Calculated properties

When an unsupported (110) nanosheet comprising 8 cationic layers of t-ZrO2 (P42/nmc) (2 adsorbed H2O per face per 26 Å² surface unit cell, indices based on a 3.6 × 3.6 × 5.2 Å unit cell) is calculated with one-shot HSE06 on r2SCAN+rVV10 orbitals and geometries (remark: this method missed its lab check; sensitive to the arrangement of H; the k-mesh can miss a band edge), the ionisation energy (from the bulk band edge, mean of both faces) is 6.80 eV.
When gaseous CrI2⁺ (sextet, rearranged, cation of: chromium diiodide) is calculated with r2SCAN-D4//ωB97X-D3(BJ) (remark: the quartet is spin-contaminated, so the true gap may differ much), the electronic energy of the quartet relative to the sextet is 0.19 eV.
When a Cl atom (bonded to Ti; accepting an H bond from O; one of 4 alike) of intact adsorbed TiCl4 on surface-hydroxylated (0001) α-Al2O3 (areal density of bridging OH = 15.3 nm⁻²) (adsorbate coverage of 0.73 per nm²) is calculated with r2SCAN+rVV10, the bond length Cl-Ti is 2.34 Å, the hydrogen-bond length from H to its acceptor (accepted from O) is 2.20 Å and the height above the adsorbate-free surface's top heavy atom is 2.6 Å.
We ran PW6B95-D3(BJ)//ωB97X-D3(BJ) on the gas-phase reaction Ru(chd)(CO)2 + B(OH)(OSiH3)2 → RuH(OB(OSiH3)2)(chd)(CO)2 (second reactant: a molecular model of boron's hydroxyl; surface modeled: silica; chd: 1,3-cyclohexadiene) (remark: not checked against measurements; a species has a lower, rearranged form; the path may end in a higher isomer of the product) and found that its reaction enthalpy at 298 K is -22.9 kJ/mol.
We ran transition-state theory on optB88-vdW//r2SCAN+rVV10 on the reaction N-H* + Hf(MeCp)2Me2 → N-Hf(MeCp)2Me* + CH4 (with that N pulled off the surface in the product's settled form, so that the unit has no bond to the surface; Hf(MeCp)2Me2 = dimethylbis(methylcyclopentadienyl)hafnium) on AlN(0001) surface terminated by NH2 on three quarters of the top Al and by NH3 on the remaining quarter (10 Pa gas pressure, 1.00 nm² cell) (remark: not checked against measurements; a product has no bond to the surface, and might desorb; the polar slab has an unscreened field) and found that its Arrhenius activation energy of desorption of the gaseous product (250 °C) is 0.22 eV and its log10 of the rate constant of desorption of the gaseous product in s⁻¹ (250 °C) is 11.0.
We ran r2SCAN+rVV10 on antipolar orthorhombic Pbca HfO2 with a carbon cation fraction of 3.12% (stress-free, Hf31CO64 SQS supercell, one configuration) and found that its effective coordination number of C is 3.0, its mean bond length of C is 1.289 Å, its effective coordination number of Hf is 6.8, its mean bond length of Hf is 2.131 Å, its effective coordination number of O is 3.3 and its mean bond length of O is 2.088 Å.
We ran HSE06 on r2SCAN geometries on an In atom (bonded to 5 O; 3.95 Å from the defect) at an O vacancy (charge +2; the missing O was bonded to 3 In and 1 Zn; nearest metals Zn at 1.9 Å, In at 2.3 Å, In at 2.4 Å, In at 2.6 Å and In at 3.4 Å) in amorphous In-Ga-Zn oxide (In:Ga:Zn = 3:1:2) (remark: such values missed their lab check, which had only other elements; a learned potential made the glass; includes a lasting rearrangement of the glass) and found that its quadrupole coupling C_Q of ¹¹⁵In is -212 MHz.
We ran LAK with a full core hole on r2SCAN geometries on an O atom (neighbours In at 2.10 Å (which has 5 O), In at 2.20 Å (6 O), In at 2.24 Å (6 O), In at 2.27 Å (5 O)) in amorphous In2O3 (defect-free, quenched sample 2, 1 eV broadening, energy scale calibrated to ZnO's measured peak) (remark: not checked against measurements; a learned potential made the glass) and found that its peak cross-section of the O K-edge absorption (1st of 2 peaks) is 1.35 Mb and its peak cross-section of the O K-edge absorption (2nd of 2 peaks) is 0.65 Mb.